The reaction O-H* + BH3 → O-BH2* + H2 (first ligand exchange) on monoclinic HfO<sub>2</sub>(-111) hydroxylated to 2.3 terminal OH/nm² and 2.3 bridging OH/nm² (1.31 nm² cell) was studied in r2SCAN+rVV10 (remark: other bonds change too), where its length of the new B-O bond in the product equals 1.44 Å.
gaseous GeCl3(OtBu) (name: (tert-butoxy)trichlorogermane) was studied in binary-encounter-Bethe (BEB) theory on Hartree-Fock orbitals with an ωB97M-V threshold (remark: this method missed its lab check), where its peak total electron-impact ionization cross section equals 22.6 Å².
A N-for-O substitution in alpha-alumina (R-3c, no. 167) (net spin 0 μB at charge +3 and 1 μB at charge +2) was studied in r2SCAN meta-GGA (remark: it has rearranged away from the named sites; one charge would lose its carrier to a band; such barriers missed their lab check, and real ones can be far lower), where its classical capture barrier from the configuration-coordinate curves (hole capture at charge +2) equals 0.89 eV.
the reaction Al(iPr-amd)I* → AlI* + iPr-amd* on Al-terminated Ni2Al3(10-11) (iPr-amd: N,N'-diisopropylacetamidinate) was studied in rev-vdW-DF2, where its Al-N distance in the transition state (breaking bond) equals 2.79 Å, its magnitude of the transition state's imaginary frequency (rigid slab) equals 88 cm-1, its net Bader charge on the adsorbate in the transition state equals -1.48 e and its zero-point correction to the forward barrier equals 0.02 eV.
Within r2SCAN-D4/SMD//B3LYP-D4, breaking of the Si-O bond of Si(OH)F<sub>2</sub>-OH by HF and H<sub>3</sub>PO<sub>4</sub> together in aqueous medium (3 further explicit waters, etchant at 1 mol/L, its parts already together, associative path) (remark: this method missed its lab check; a structure keeps a stray imaginary mode) is found to have a Gibbs energy of the third transition state relative to the separated reactants (Si-O breaks, 25 °C) of 19.4 kJ/mol.
Within harmonic transition-state theory on RPBE//rev-vdW-DF2, SiH<sub>3</sub>Cl* → SiH<sub>3</sub>* + Cl* on NiSi<sub>2</sub>(111), Si-terminated, 7.8 CO nm⁻² precoverage (1.15 nm² cell) (remark: the surface itself rearranges; the layer rearranges into a lower form than its reference; an adsorbed state may be short-lived; the layer has a lower arrangement that the search missed; counts from the reactant's rearranged layer; the top may be too high, as its layer is in a higher form than the reactant's; the layer is metastable; the reactant is unbound in this method, so this means little) is found to have a log10 of the forward rate constant in s⁻¹ (200 °C) of -1.3, a log10 of the forward rate constant in s⁻¹ (300 °C) of 1.0 and a log10 of the forward rate constant in s⁻¹ (400 °C) of 2.5.
Within optB88-vdW on rev-vdW-DF2 geometries, an ordered monolayer of the carboxylic acid C9H18O2 (R-COOH → RCOO* + ½ H2, R = octyl) on clean nickel (111) surface (5.5 molecules per nm², 2 per cell) (remark: this kind of calculation missed its lab check; such changes were mostly too negative; noisy by about 0.05 eV) is found to have a change in work function on coating of -1.49 eV.
Within r2SCAN on r2SCAN+rVV10 geometries, intact adsorbed tBuNH2 on amorphous SiO<sub>2</sub> with 4.1 OH groups/nm² (coverage 0.69 per nm²) (remark: one small patch, and a learned potential made the glass; the surface is metastable, as it has a lower form; at best metastable, as a reacted form is lower) is found to have a shift of the vacuum level by the adsorbate (relative to the adsorbate-free surface) of -0.06 eV.